DFT results

## orthorhombic La5P4S (No. 71)
r2SCAN results
formation energy: -2.00 eV per atom